Simulation summary

| Compound | Symmetry | Theory | Weighted surface energy ⟨γ⟩ from the Wulff construction (slabs optimised with an ML potential, not with DFT) [J/m2] | Surface area share of the dominant form in the equilibrium morphology (slabs relaxed by ML potential, not DFT) [%] | Flatness of the Wulff polyhedron based on surface slabs relaxed only with a machine-learned force field | Elongation of the Wulff polyhedron based on surface slabs relaxed by a machine-learned force field instead of DFT | Equilibrium morphology sphericity (slabs optimised by ML potential, not by DFT) |
|---|---|---|---|---|---|---|---|
| tetragonal CaBeF4 (calcium fluoroberyllate) | I41/amd, #141 | a learned potential, on slabs that it relaxed and DFT didn't | 0.63 | 55 | 1 | 1.61 | 0.88 |